First-principles data

Calculations on a (10-10)-cut slab of Na3Sr3Sb2Bi (thickness t ≈ 14 Å (ordered-cell indices)) with DFT (PBEsol) yield an ionization potential of 2.85 eV.

With r²SCAN+D4, we obtain for an Al3BNP3(010) slab (#8) (t_film = 3.5 Å) an ionization potential of 5.96 eV.

With DFT (r2SCAN), we obtain for an In3B2PAs4(100) slab (#44) (t_film = 3.8 Å) an ionization potential of 4.37 eV.

Calculations on a (010)-cut slab of CaPb2Te3 (about 10 Å thick, with barium in place of the outermost calcium) with DFT (PBEsol) yield an ionization potential of 4.14 eV.

Calculations on an IrAsTe(001) slab (#14) (t_film = 12.4 Å) with hybrid DFT (HSE06) yield an ionization potential of 5.13 eV.

With vdW-DF, we obtain for a fluorite-type mercuric fluoride(110) slab (t_film = 15.7 Å) an ionization potential of 7.43 eV.

With hybrid DFT (HSE06), we obtain for a Cs2PoI6(111) slab (#225) (t_film = 13.5 Å) an ionization potential of 6.49 eV.

Calculations on a Pb4O2SBr2(010) slab (#12) (t_film = 4.1 Å) with r²SCAN+rVV10 yield an ionization potential of 5.32 eV.